Computed values

compound & system & functional & remark & infrared intensity I_⊥ (per cell, field perpendicular to the surface plane) [km/mol] \\
\hline
low-cristobalite SiO₂(101) (single-silanol coverage: 4.9 nm⁻²) & band of the antisymmetric C-H stretch of CH2 bonded to C and N (one mode per cell) at the reacting site after the step O-H* + Hf(NEt2)4 → O-Hf(NEt2)3* + HNEt2, in-plane cell area of 1.6 nm² & PBEsol & not checked against measurements; the product may have lower forms & 0.1 \\
clean Ru(0001) & band of the rock of CH3 bonded to C (2 modes per cell) at the reacting site before the step Et* → CH2=CH2* + H* (earlier: Et is adsorbed alone), in-plane cell area of 1.0 nm² & PBEsol & not checked against measurements & 0.1 \\
bare Si(100), with buckled dimers (p(2×2)) & band of the symmetric N-C stretch of CH3 bonded to N (the lower in wavenumber of 2 such; one mode per cell) at the reacting site after the step HfCp(NMe2)3 → Hf(C5H5)(NMe2)2* + NMe2*, 1.2 nm² cell & r2SCAN+rVV10 & not checked against measurements; the product may have lower forms & 3.5 \\